Simulation summary

RbCuMoS4 [I-4]; r2SCAN+rVV10; density: 3.60 g/cm^3; energy relative to the most stable decomposition products: 13 meV atom⁻¹; crystal binding energy relative to isolated atoms: 4.18 eV atom⁻¹
Ra₂BaBr₆ [No. 139]; r2SCAN+rVV10; density: 5.02 g/cm^3; energy relative to the most stable decomposition products: 24 meV atom⁻¹; crystal binding energy relative to isolated atoms: 4.11 eV atom⁻¹
Hf₆IrAs₂ [No. 189]; DFT (r2SCAN); density: 13.49 g/cm^3; crystal binding energy relative to isolated atoms: 6.51 eV atom⁻¹; DOS(E_F): 0.51 per eV per atom
KAuO₂ [No. 47]; DFT-PBE; density: 6.56 g/cm^3; energy relative to the most stable decomposition products: 29 meV atom⁻¹; crystal binding energy relative to isolated atoms: 3.34 eV atom⁻¹ [experimental value: density 7.06 g/cm³ (X-ray powder diffraction)]
MoReB [No. 46]; DFT (r2SCAN); density: 13.76 g/cm^3; crystal binding energy relative to isolated atoms: 6.76 eV atom⁻¹; DOS(E_F): 0.51 per eV per atom
Mn2FeH6 [Fm-3m]; DFT (r2SCAN); density: 4.65 g/cm^3; energy relative to the most stable decomposition products: -82 meV atom⁻¹; crystal binding energy relative to isolated atoms: 2.90 eV atom⁻¹
CsCoO₂ [No. 71]; r2SCAN+U; density: 4.53 g/cm^3; energy relative to the most stable decomposition products: 110 meV atom⁻¹
Tl₂PdCl₄ [No. 123]; DFT (r2SCAN); density: 5.04 g/cm^3; energy relative to the most stable decomposition products: -8 meV atom⁻¹; crystal binding energy relative to isolated atoms: 2.93 eV atom⁻¹
CuTiCl6 [P2]; r2SCAN+U+rVV10; density: 2.58 g/cm^3; energy relative to the most stable decomposition products: 66 meV atom⁻¹
Sr₂HfReO₆ [No. 14]; DFT (r2SCAN); density: 8.10 g/cm^3; crystal binding energy relative to isolated atoms: 6.38 eV atom⁻¹
WOCl3 [P42nm]; DFT-PBE; density: 3.65 g/cm^3; energy relative to the most stable decomposition products: -13 meV atom⁻¹; crystal binding energy relative to isolated atoms: 4.45 eV atom⁻¹
ramsdellite TiO₂ [No. 62]; DFT (r2SCAN); density: 3.90 g/cm^3; energy relative to the most stable decomposition products: 57 meV atom⁻¹; crystal binding energy relative to isolated atoms: 6.72 eV atom⁻¹ [experimental value: density 3.87 g/cm³ (TiO2-R (ramsdellite)); TiO2 (phase not stated): cohesive energy 1916 kJ/mol (atomization enthalpy from thermochemical formation enthalpies)]
Cs₂AgAsSe₄ [No. 70]; r2SCAN+rVV10; density: 4.63 g/cm^3; energy relative to the most stable decomposition products: 20 meV atom⁻¹; crystal binding energy relative to isolated atoms: 3.04 eV atom⁻¹
Ti2NbAl [Cmcm]; DFT (r2SCAN); density: 5.34 g/cm^3; energy relative to the most stable decomposition products: -11 meV atom⁻¹; crystal binding energy relative to isolated atoms: 5.15 eV atom⁻¹; DOS(E_F): 0.70 per eV per atom
Rh₂CrSn [No. 225]; DFT (r2SCAN); density: 10.24 g/cm^3; energy relative to the most stable decomposition products: 31 meV atom⁻¹; crystal binding energy relative to isolated atoms: 4.79 eV atom⁻¹; DOS(E_F): 0.55 per eV per atom
Sc3B2N4 [P-1]; DFT (r2SCAN); density: 3.87 g/cm^3; energy relative to the most stable decomposition products: 353 meV atom⁻¹; crystal binding energy relative to isolated atoms: 6.29 eV atom⁻¹; DOS(E_F): 0.24 per eV per atom